Computed values

Formula, Symmetry, Functional, Result
Np3InNa4N8, "C2/m, no. 12", r²SCAN, calculated Eg (insulating spin channel) 1.48 eV
ScAg2, Cmcm, r²SCAN, smallest silver–silver separation d_min 2.88 Å; minimum scandium–silver bond distance d_min 2.89 Å